At the r2SCAN meta-GGA level, an O atom (bonded to 1 Ga and 2 Zn; 2.99 Å from the defect) at interstitial H (charge +1; as a hydroxyl; nearest metals Ga at 2.4 Å, Zn at 2.4 Å, Zn at 2.5 Å, Ga at 2.6 Å and Zn at 2.7 Å) in Ga-Zn-O in the amorphous phase (Ga:Zn at. ratio 1:5) (remark: such values missed their lab check; a learned potential made the glass) shows a ¹⁷O quadrupole coupling constant (C_Q) of 3.49 MHz and an asymmetry parameter of the nuclear quadrupole interaction of 0.63.

At the r2SCAN meta-GGA level, an In atom (bonded to 5 O; 2.95 Å from the defect) at an O vacancy holding one H (charge +1; as H on metal; the missing O was bonded to 4 In; nearest metals In at 2.0 Å, In at 2.1 Å, In at 2.2 Å, In at 2.9 Å and In at 3.5 Å) in In₂O₃ in the amorphous state (remark: not checked against measurements; a learned potential made the glass; without the cell's charged background, about 0.2 eV higher per unit of positive charge; with the core hole its sign may differ) shows a ΔE_B(In 1s, initial state) with respect to the pristine-film In average of 0.40 eV and an In 1s binding energy shift without final-state effects, relative to the same atom in the absence of the defect of 0.09 eV.

According to HSE06 hybrid DFT, Hf-site Sc adjacent to Hf-site Si in o-HfO₂ (space group No. 29) (-2 charge state, S = 1/2, symmetry close to C1) (remark: the electron may be partly the host's own) has a total spin-up minus spin-down population of the Hf atoms of 0.04 electrons, a total spin-up minus spin-down population of the O atoms of 0.35 electrons, a total spin-up minus spin-down population of the Sc atoms of 0.01 electrons and a total spin-up minus spin-down population of the Si atoms of 0.60 electrons.

According to HSE06 on r2SCAN geometries, an O atom (bonded to 1 In, 1 Ga and 2 Zn; 2.68 Å from the defect) at an O vacancy holding one H (charge -1; as H on metal; the missing O was bonded to 3 In and 1 Zn; nearest metals In at 2.1 Å, Zn at 2.3 Å, In at 2.4 Å, In at 2.4 Å and In at 3.1 Å) in In-Ga-Zn oxide (amorphous, 1:3:6 metal atomic ratio) (remark: such values missed their lab check; a learned potential made the glass; it may ionize in a larger cell; metals trap two of the electrons, and in HSE06 such forms are almost never as stable as charge +1) has a ¹⁷O quadrupole coupling constant (C_Q) of -1.55 MHz.

According to r2SCAN meta-GGA, an added Mo atom in Ni₃Si (space group No. 221) (kick-out configuration on an Ni site) has a QTAIM atomic charge q(Mo) of 0.74 e, a Mo site moment, m(Mo) of 0.14 Bohr magnetons, a relaxation volume ΔV_rel of 25.4 Å3, a d_min(Mo-Ni) of 2.51 angstrom and a d_min(Mo-Si) of 2.61 angstrom.

At the transition-state theory on RPBE//r2SCAN+rVV10 level, the ligand transfer F* + BCl3 → Cl* + BFCl2, which hands Cl to a top Sn atom (originally bonded to 6 F; already with 1 Cl in place of as many F) on SnF₄ (001) surface (in-plane supercell area: 1.65 nm2) (remark: r2SCAN+rVV10 missed its lab check on barriers) shows a log10 of the rate in s⁻¹ at which a free site reacts over the barrier with the gas at 1 Torr, 150 °C of -15.0, a log10 of the rate in s⁻¹ at which a free site reacts over the barrier with the gas at 1 Torr, 250 °C of -12.0 and a log10 of the rate in s⁻¹ at which a free site reacts over the barrier with the gas at 1 Torr, 350 °C of -10.0.

At the RPBE level, diffusion of the pair of substitutional Sb and a vacancy on Si sites along the coherent interface of C54 TiSi2(001) with O-terminated α-quartz SiO2(0001) (0.1° twist, 1:1 matching of 2D unit cells, -2.9% and -3.4% strain on the SiO₂ side, axes a, b, c in order of increasing length) (remark: the same calculation in r2SCAN missed its lab check; an idealized interface) shows a defect segregation energy with respect to bulk TiSi₂ (negative = bound) of -2.71 eV.

According to harmonic transition-state theory on rev-vdW-DF2, Rh(acac)(CO)₂* → Rh(CH₃C(O)CHC(CH₂)O)(CO)₂* + H* on Rh(211) with a CH₃ precoverage of 5.6 per nm² (1.78 nm² cell, acac: acetylacetonate) (remark: this method missed its lab check on clean surfaces' barriers; may be too fast, as any rise to the separated fragments isn't counted) has a 200 °C forward rate constant, log10(k/s⁻¹) of 8.0, a 300 °C forward rate constant, log10(k/s⁻¹) of 8.7, a 400 °C forward rate constant, log10(k/s⁻¹) of 9.3 and a log10 of the probability of reaction per impinging gas molecule at 300 °C, provided the layer does not block it of 0.0.

At the PBEsol on r2SCAN+rVV10 geometries level, tungsten substituted on the hafnium site at the 180° domain wall on (100) in ferroelectric Pca2_1 HfO₂ (tetragonal mode preserved across the wall, polar layers in registry, charge state +2, defect at (0, 0, 0) in the nonpolar parent cell, one defect per 51 Å² of wall, wall motion with O remaining inside its cation tetrahedron) (remark: not checked against measurements; depends on the cell's width) shows a total barrier to moving the same area of domain wall with no defect present of 0.321 eV.

At the HSE06 ΔSCF on r2SCAN+rVV10 geometries level, an N atom (in C6H19AlN3; bonded to H, 2 C and Al) of reacted Al(NMe2)3 (turned into C6H19AlN3 (with H from the slab, on O)) on Si(100)-(2×1), with one OH and one H on each dimer, and every OH on the same side of the row (coverage 0.85 per nm²) (remark: not checked against measurements; the surface is metastable, as it has a lower form; other products may be lower) shows an E_b(N 1s) − E_b(1s of N bonded to 2 C and Al in gaseous Al(NMe2)3) of 2.43 eV.

According to r2SCAN+rVV10, the reaction N-H* + Ti(NMe2)4 → N-Ti(NMe2)3* + HNMe2 (first ligand exchange) on GaN(10-10) terminated by Ga–NH₂ and N–H groups (one per surface Ga and N, respectively) (computational cell spanning 0.99 nm^2) (remark: charges from the smooth valence density) has a net Bader charge of the reacting H at the TS of 0.46 e and a net Bader charge of the reacting Ti at the TS of 2.09 e.

According to ωB97X-D3(BJ), the transition state of the gas-phase protolysis Ti(N(CH3)2)4 + H2O2 → Ti(N(CH3)2)3(OOH) + HN(CH3)2 (singlet pathway) has a length of the breaking Ti–N bond of 2.08 angstrom, a bond order (Mayer) of the Ti–N bond undergoing cleavage of 0.67, a length of the breaking H–O bond of 1.25 angstrom, a bond order (Mayer) of the H–O bond undergoing cleavage of 0.52, a r_Ti–O (forming bond) of 2.29 angstrom and a Mayer bond order of the developing titanium–oxygen bond of 0.51.

According to RPBE, the Nb monomer at an A step (square microfacet) on Re(0001) (remark: the same calculation in r2SCAN+rVV10 missed its lab check on barriers) has an upper-terrace surface diffusion activation energy, hop mechanism of 0.308 eV, a hopping activation energy along the base of the step of 0.488 eV, a downhill hopping barrier across the step, from the upper edge of 0.825 eV, an Ehrlich-Schwoebel (ES) barrier, hopping mechanism, as descent saddle minus terrace saddle of 0.760 eV, a step-down diffusion barrier via atomic exchange, relative to the upper-edge site of 0.627 eV and an Ehrlich–Schwoebel barrier for exchange (step-descent saddle energy minus terrace saddle energy) of 0.562 eV.

According to HSE06 hybrid DFT, an O vacancy near the interface of amorphous La2O3 on amorphous HfO2 (3.5 Å into the amorphous La2O3 from interface 1, at a site bonded to 4 La) (remark: one site in one model; the glass itself may hold the carrier; the defect moves or rebonds away from this site; includes a wider rearrangement of the stack; not converged with the cell's size; a lower structure may be missing; this method missed its lab check; includes rebonding) has a mass-weighted displacement ΔQ between charge states +2 and 0 of 17.2 amu^½ Å.

At the DFT (PBEsol) level, substitutional Sn on the Ir site at the Σ3 (111)[1-10] symmetric tilt grain boundary of CsCl-type IrAl (1 solute atom per 0.62 nm²) (remark: not checked against measurements; the fracture surfaces are metastable) shows a Rice-Wang change in work of separation per solute atom, solute at its most stable site on either fracture surface (negative if embrittling) of -2.98 eV.

According to HISS, F on O's site in amorphous Ga-Zn oxide (Ga:Zn = 5:1) (at an O site originally bonded to Ga at 1.79 Å, Ga at 1.88 Å, Ga at 1.91 Å) (remark: a learned potential made the glass; not checked against measurements; one site in one model; it settled at another place or with other bonds) has a Fermi level, counted upwards from the conduction band minimum, at which the ion takes two electrons and parts into a neutral O vacancy and a distant ion (charge +1) of -0.80 eV.

According to LAK ΔSCF on r2SCAN geometries, an O atom (of a hydroxyl; neighbours Ga at 1.94 Å (which has 4 O), Zn at 2.04 Å (4 O), Zn at 2.10 Å (4 O); H at 0.983 Å; 0.98 Å from the defect) at interstitial H (charge -1; as a hydroxyl; nearest metals Ga at 2.3 Å, Zn at 2.4 Å, Zn at 2.6 Å, Zn at 2.7 Å and Zn at 3.0 Å) in Ga-Zn-O in the amorphous phase (Ga:Zn at. ratio 1:2) (remark: a learned potential made the glass; metals trap two of the electrons, and in HSE06 such forms are almost never as stable as charge +1; includes a lasting rearrangement of the glass; without the cell's charged background, about 0.2 eV higher per unit of positive charge) has an O 1s core-level binding energy shift relative to the O average in the defect-free film of 2.47 eV.

At the transition-state theory on rev-vdW-DF2//r2SCAN+rVV10 level, the etch step (*O)3SiF + HF(g) → (*O)2SiF2 + *OH (HF breaking the Si-O back bond) on (10-10) face of α-quartz SiO₂ carrying 7.6 vicinal silanol groups per nm² (lateral cell size: 1.31 nm²) (remark: r2SCAN+rVV10 missed its lab check on barriers; a lower path may exist) shows a log base 10 of the number of barrier crossings per second per open site from the gas at 25 °C and 1 Torr of -16.0, a log base 10 of the number of barrier crossings per second per open site from the gas at 250 °C and 1 Torr of -8.3, a log base 10 of the number of barrier crossings per second per open site from the gas at 600 °C and 1 Torr of -4.1, a log10 k (k in s⁻¹, reaction from the adsorbed state, 25 °C) of -16.0, a log10 k (k in s⁻¹, reaction from the adsorbed state, 250 °C) of -3.9 and a log10 k (k in s⁻¹, reaction from the adsorbed state, 600 °C) of 2.6.

At the r2SCAN meta-GGA level, interstitial O near the a-Al₂O₃/a-InGaZn₄O₇ interface (5.1 Å inside a-Al₂O₃ from interface 1, Al coordination number 3 (q = 0) and 3 (q = -2)) (remark: one site in one model; the defect moves or rebonds away from this site; not converged with the cell's size; the same calculation in HSE06 missed its lab check) shows a spacing of the (q/q−1) and (q+1/q) charge transition levels, U_eff = ε(q/q−1) − ε(q+1/q), at q = -1 of 0.53 eV.

According to optB88-vdW//rev-vdW-DF2, the reaction Al(iPr-amd)I* → AlI* + iPr-amd* on Al/Cu-terminated θ-CuAl2(101) (iPr-amd: N,N'-diisopropylacetamidinate) (remark: this method puts whole depositions too far uphill) has a ΔE of reaction with adsorbates at infinite separation of 0.48 eV.

According to ωB97M-V/SMD//B3LYP-D4, the second transition state in the aqueous cleavage of the Si-N bond of Si(NH2)F2-N(SiH3)2 (a cluster model of silicon nitride) by F⁻ with NH4⁺ (3 further explicit waters, etchant at 1 mol/L, its parts already together, associative path; at this point: H transfer) has a Wiberg bond index of the Si–N bond to the leaving group of 0.74, an IAO partial charge of the central Si of 1.94 e and an IAO-derived partial atomic charge on the N being displaced of -1.33 e.

According to r2SCAN meta-GGA, a vacancy of Ge next to interstitial Li in diamond-cubic Ge (space group Fd-3m) (net spin 2 μB at charge -1 and 1 μB at charge -2) (remark: the spin is unsure; depends on the cell's size; less sure for a partly filled level; such energies were too low in their lab check) has an E_em^vert (e⁻ capture, initial q = -1) of 0.17 eV, a vertical photoionisation energy for electron release from charge state -2 of 0.23 eV, a vertical transition energy for radiative hole capture, initial charge state -2 of 0.21 eV and a vertical photoionisation energy for hole release from charge state -1 of 0.28 eV.

At the optB88-vdW//rev-vdW-DF2 level, SiHBr₂* dissociation to SiHBr* + Br* over Si-terminated HfSi(210) (lattice constants b < c < a) (remark: not checked against measurements) shows a ΔE of reaction with adsorbates at infinite separation of -0.27 eV.

According to r2SCAN meta-GGA, an O atom (bonded to 2 Ga and 1 Zn; 2.96 Å from the defect) at an O vacancy holding one H (charge +1; as H on metal; the missing O was bonded to 2 Ga and 1 Zn; nearest metals Zn at 1.7 Å, Ga at 1.8 Å, Ga at 3.1 Å, Ga at 3.3 Å and Ga at 3.3 Å) in Ga-Zn-O in the amorphous phase (Ga:Zn at. ratio 2:1) (remark: not checked against measurements; a learned potential made the glass; without the cell's charged background, about 0.2 eV higher per unit of positive charge; with the core hole its sign may differ) has a ΔE_B(O 1s, initial state) with respect to the pristine-film O average of 0.48 eV and an O 1s binding energy shift without final-state effects, relative to the same atom in the absence of the defect of -0.09 eV.

At the DD-PBE0 on HSE06 geometries level, Sn-site Cr in rutile O₂Sn (space group No. 136) (charge 0, spin 1, about D2h symmetry, nucleus: O with 3 Sn at 2.05 to 2.06 Å, 3.63 Å from the atom with the most spin, mean of 4 alike) shows a ¹⁷O A_iso of -0.24 MHz, a ¹⁷O dipolar hyperfine coupling T (A∥ = a_iso + 2T) of -0.17 MHz, an eQV_zz/h at the ¹⁷O nucleus of 6.72 MHz and a Voronoi atomic spin population ρ of 0.000 electrons.

According to r2SCAN meta-GGA, As-site O adjacent to Al-site Si in AlAs (charge 0, C3v symmetry, local vibrational mode: the 4th highest of 8, 2-fold degenerate, in a phonon gap) has a kinetic energy distribution (KED) fraction for the Si atom in the defect of 0.18, a squared amplitude of the normalised mass-weighted eigenvector on a nearby Al atom (highest value among 3 such atoms) of 0.07, a fraction of the mode's kinetic energy on a nearby Al atom (2nd largest contribution among 3 such atoms) of 0.07, a modal KE fraction (nearby Al, 3rd highest value of 3) of 0.07, a fractional contribution to the mode's kinetic energy from the largest contributor of 3 aluminum atoms 1.90 Å from the defect's oxygen of 0.04 and a fractional contribution to the mode's kinetic energy from the 2nd largest contributor of 3 aluminum atoms 1.90 Å from the defect's oxygen of 0.04.

According to rev-vdW-DF2, the reaction 2 Ni(PF3)4(g) + 3 Al(C2H5)3(g) → Ni2Al3(s) + 8 PF3(g) + 9 C2H4(g) + 9/2 H2(g) (remark: this method missed its lab check, putting depositions too far uphill) has an electronic contribution to the reaction energy of 8.66 eV, a free energy change of the reaction at 200 °C, 1 bar of each gas of -4.01 eV, a free energy change of the reaction at 300 °C, 1 bar of each gas of -6.28 eV and a free energy change of the reaction at 400 °C, 1 bar of each gas of -8.52 eV.

At the r2SCAN meta-GGA level, a Zn atom (bonded to 4 O; 3.83 Å from the defect) at an O vacancy holding one H (charge +1; as H on metal; the missing O was bonded to 1 In and 2 Zn; nearest metals Zn at 1.9 Å, Zn at 1.9 Å, In at 2.8 Å, Ga at 3.2 Å and Ga at 3.4 Å) in In-Ga-Zn oxide (amorphous, 1:1:2 metal atomic ratio) (remark: not checked against measurements; a learned potential made the glass; without the cell's charged background, about 0.2 eV higher per unit of positive charge; with the core hole its sign may differ) shows a ΔE_B(Zn 1s, initial state) with respect to the pristine-film Zn average of -0.35 eV and a Zn 1s binding energy shift without final-state effects, relative to the same atom in the absence of the defect of -0.63 eV.

According to PBEsol on r2SCAN+rVV10 geometries, a vacuum-separated Hf₀.₅Zr₀.₅O₂ (011) slab containing 8 cation planes and constructed from the non-centrosymmetric orthorhombic structure (space group Pca2_1) (polar along c, Hf and Zr ordered in alternate layers, after adsorption of 1 NH₃ on each face of the 37 Å² cell) (remark: not checked against measurements; includes the effect of the field from its faces' net charge; the bare film is only metastable; it may have no barrier to the lower form; only metastable) has an E_ads per NH₃ on the clean slab (negative if exothermic) of -1.196 eV.

According to optB88-vdW//rev-vdW-DF2, Al(iPr-amd)Cl2 adsorbed on Al/Cu-terminated η2-CuAl(001) (axes b < c < a) (iPr-amd: N,N'-diisopropylacetamidinate) (remark: the same calculation in rev-vdW-DF2 missed its lab check) has an E_ads (negative if bound) of -1.84 eV and a ΔE_form, energy zero set by solid Al and CH₄, NH₃, HCl and H₂ gases of 0.80 eV.

At the HSE06 hybrid DFT level, La-site Ru in rhombohedral perovskite AlLaO₃ shows a free-to-bound emission linewidth at 300 K (electron capture in charge state 0) of 0.67 eV.

At the DFT-LDA level, wurtzite AlN co-doped with In (12.5% of cation sites) and La (12.5% of cation sites) (zero stress, single Al₃₆In₆La₆N₄₈ SQS, homogeneous polarization switching via the nonpolar h-BN-like phase) (remark: not checked against measurements) shows a polarization switching barrier of 272.2 meV per formula unit, a ΔE between final and initial polarization states, E_final − E_initial, with dopants kept on their original sites of 6.5 meV per formula unit and a spontaneous polarization P_s (half the switched charge along c) of 122.5 μC cm⁻².